Simulation summary

bare W(110), surface W atom (bonded to 10 W, and to Cl and Ti of the adsorbate; 0.1 Å above the adsorbate-free surface's top heavy atom; one of 2 alike) beside the adsorbed product of the step TiCl3* → TiCl2* + Cl* (earlier: TiCl4 dissociates at its bond to Cl), coverage 0.88 per nm² | r2SCAN+rVV10 (remark: the product may have lower forms) | min. W-W bond distance: 2.70 angstrom | longest W–W bond length: 3.21 angstrom | tungsten–chlorine bond distance to the adsorbate: 2.57 angstrom | tungsten–titanium bond distance to the adsorbate: 2.96 angstrom